According to transition-state theory on r²SCAN+rVV10 (no better than guessing on published processes), the initial uptake of MoCl5 after the inhibitor (dimethylamino)trimethylsilane (100 Pa; a full layer wherever it stays) on bare Co(0001) vs. a-SiO2 (4.1 OH/nm²) (precursor at 10 Pa) (remark: this method missed its lab check on sticking probabilities; first steps on ideal surfaces, not a film's selectivity; one patch of a glass that a learned potential made; the slab has a lower form; this approach missed its lab check on selectivity; uptake on Co(0001) is rough) has a log10 of the relative uptake rate on Co(0001) versus SiO2 at 250 °C of 16.2.